Simulation summary

Calculations on Sr3Al2O6 (I4/mmm) with G₀W₀@r2SCAN (with r2SCAN's spin-orbit coupling added) yield a calculated excess of the least direct gap over the band gap by G0W0 with spin-orbit coupling of 0.20 eV. With r²SCAN, we obtain for tetragonal BaSrLa$_{6}$Sc$_{4}$Mg$_{4}$Ge$_{8}$H$_{6}$ (P4mm, tetragonal) a shear modulus of 43 GPa and a Young's modulus of 103 GPa.